First-principles data

C4H10CoKN2O7 (P2/c) by r²SCAN+U+rVV10 => layer spacing in the crystal 7.33 Å, shortest contact between layers 1.77 Å
Mo0.233Mn0.767B (Cmcm), random-alloy phase by r²SCAN => mixing energy 35.1 meV/atom, interaction parameter 0.392 eV per shared site, net spin moment 0.91 μB/atom, density 6.93 g/cm³, volume above Vegard's law 2.8 %
sapphire (aluminum(III) oxide), zinc-for-aluminum substitution adjacent to an aluminum monovacancy by PBE0 (remark: Zn_Al–v_Al(+1) can rearrange into a lower defect; Zn_Al–v_Al(0) can rearrange into a lower defect; Zn_Al–v_Al can rearrange into a lower defect) => transition level above valence band (+1/0) 1.20 eV
Ge(SeO3)2 (P21/c), interstitial H by r²SCAN with HSE06 band edges => transition level above valence band (+1/0) 3.21 eV, transition level below conduction band (+1/0) 2.61 eV, transition level above valence band (0/-1) 4.21 eV, transition level below conduction band (0/-1) 1.62 eV